First-principles data

| Formula | Space group | System | Method | Remark | γ_surf [J m⁻²] |
|---|---|---|---|---|---|
| Tl2AgInSb2Te2Se4 | P-3m1 | (01-14) surface | r2SCAN | - | 0.24 |
| PdFe2 (101) surface | I4/mmm | - | r2SCAN | - | 1.87 |
| CaSiTeO6 | P-6c2 | (11-24) surface | r2SCAN | - | 1.14 |
| yttrium dodecaboride (YB12) | Fm-3m | (110) surface, different surface termination | r2SCAN | - | 2.97 |
| Cs2CdGeSe4 | Pca21 | (012) surface | r2SCAN+rVV10 | - | 0.34 |
| half-Heusler TaFeSb | F-43m | (331) surface, no spin | r2SCAN | may be polar | 2.35 |
| Ta7Cu6LuO22 (10-2) surface | C2 | - | r2SCAN+U | - | 1.06 |
| cobalt(IV) oxide (CoO2) | Pbcn | (121) surface | r2SCAN | - | 1.65 |
| Ga2Co4O9 (0001) surface | P-3c1 | spin polarisation off | r2SCAN | - | 1.61 |
| Pt3Si2 (101) surface | P21/m | - | r2SCAN | - | 1.22 |
| Cu3Al4Si4 | Ibam | (170) surface | PBEsol | - | 1.08 |
| hafnium zirconate (HfZrO4) | P21 | (102) surface | r2SCAN | - | 1.50 |